Computed values

Compound; Symmetry; System; observed; Method; Remark; Result
Ga9NAs8; P31m, No. 157; neutral As(Ga) center (site 1 of 4), cell size N_atoms = 36; -; HSE06; -; "theoretical largest energy gap near the Fermi level 0.763 eV; theoretical energy gap between occupied and unoccupied states 0.763 eV"
Zr6BiSb; Pm-3, No. 200; -; -; HSE06; -; DOS within ~0.4 eV of EF 1.073 states/eV per atom
BaCuN; P-1; neutral O interstitial, 36-atom cell, from the pure elements; -; r²SCAN+D4; doubtful: it includes the strain energy of another functional's geometry; formation energy -2.3 eV
HfTiW2As4; Cm; -; -; r2SCAN; -; formation energy -0.5 eV per atom
CaPtSb; Pnma, No. 62; As(Sb) center, with 12.5% arsenic; -; r2SCAN; -; "unit-cell parameter a 7.374 Å; lattice parameter b 4.561 Å; c lattice constant 7.857 Å; average distance from the dopant site to its 4 nearest neighbors 2.661 Å; atomic volume change ΔΩ/Ω0 -1.424 %"
Zr5N2; P-1, No. 2; Hf(Zr) center (site 2 of 3), on 1 of 20 sublattice sites; -; r2SCAN; -; DOS within ~0.4 eV of EF 0.626 states/eV per atom
Ta7WC4; Pm, No. 6; vanadium dopant on a tantalum site (site 5 of 7), on 1 of 14 sublattice sites; -; HSE06; -; energy of substitution 0.5 eV
Sc4TaP4N; Immm, No. 71; -; -; r2SCAN; -; avg. distance from P to its 6 NNs 2.592 Å
Hf3Co2Au3; P-62m; (10-10) surface, 12.0 Å film; -; N12; -; DOS within ~0.2 eV of EF 0.625 states/eV per atom
HfTiS4; P21; -; -; HSE06; -; theoretical E_gap 1.1 eV
hcp barium; -; (10-10) facet, 3.8 Å thin film; Ba (Im-3m): work function 2.5 eV (value at 0 K); optB88-vdW; -; work function Φ 2.6 eV
Mn3TeO8; C2/m, No. 12; N(O) center (site 1 of 3), with 12.5% nitrogen; -; PBEsol+DMFT; not the ground state; "largest screened d-shell local moment in the paramagnetic phase 3.614 μ_B; maximum equal-time d-shell moment 3.764 μ_B"